DFT results

Task: estimate the HSE06 result for orthorhombic intermetallic CaLaNiCu (Amm2).
Answer: min. optical phonon freq. at Γ (imag. as negative) 79.95 cm^-1

Task: estimate the MACE-MPA-0 (machine-learned potential) result for cubic niobium stannide (-2% uniaxial strain along [111]).
Answer: min. optical phonon freq. at Γ (imag. as negative) 75.82 cm^-1